Calculated properties

CsCr3F9 [P6/mmm] by r2SCAN+U → quadrupole coupling size (Cr) 17.6 MHz, highest NQR line (Cr) 8.83 MHz
Zr₂Pd₉Ge [P4/mmm] by r2SCAN meta-GGA → quadrupole coupling size (Ge) 2.70 MHz, highest NQR line (Ge) 0.450 MHz
RbNaHfS3 [C2/c] by r2SCAN+rVV10 → quadrupole coupling size (Na) 0.808 MHz, highest NQR line (Na) 0.431 MHz, field gradient Vzz (Hf) -6.48 ×10²¹ V/m², field gradient's asymmetry (Hf) 0.97, quadrupole coupling size (Hf) 528 MHz, highest NQR line (Hf) 102 MHz
CrCo₂ZnN [P4/mmm] by r2SCAN meta-GGA → quadrupole coupling size (Co) 37.3 MHz, highest NQR line (Co) 7.99 MHz, field gradient Vzz (Zn) 1.06 ×10²¹ V/m², field gradient's asymmetry (Zn) 0.00, quadrupole coupling size (Zn) 3.12 MHz, highest NQR line (Zn) 0.935 MHz
EuCr2B6 [Immm] by r2SCAN meta-GGA → quadrupole coupling size (Cr) 17.6 MHz, highest NQR line (Cr) 9.36 MHz
SrAu₅Ga₂ [Immm] by r2SCAN meta-GGA → quadrupole coupling size (Ga) 35.2 MHz, highest NQR line (Ga) 18.0 MHz
CePd₂In [P6₃/mmc] by r2SCAN meta-GGA → quadrupole coupling size (In) 340 MHz, highest NQR line (In) 56.6 MHz
Ti₃Zn₂In₂ [Cmmm] by r2SCAN meta-GGA → quadrupole coupling size (In) 217 MHz, highest NQR line (In) 35.7 MHz
BaMg₆Zn₂ [P4/mmm] by r2SCAN meta-GGA → quadrupole coupling size (Zn) 1.95 MHz, highest NQR line (Zn) 0.585 MHz
rubidium hexafluorobismuthate [R3̄] by r2SCAN meta-GGA → quadrupole coupling size (Bi) 73.4 MHz, highest NQR line (Bi) 12.2 MHz, field gradient Vzz (F) 17.4 ×10²¹ V/m², field gradient's asymmetry (F) 0.07
MgZr₂Ir₃ [P4/mmm] by r2SCAN meta-GGA → quadrupole coupling size (Zr) 3.43 MHz, highest NQR line (Zr) 1.03 MHz
Cu2AuAl2 [C2/m] by r2SCAN meta-GGA → quadrupole coupling size (Al) 2.59 MHz, highest NQR line (Al) 0.776 MHz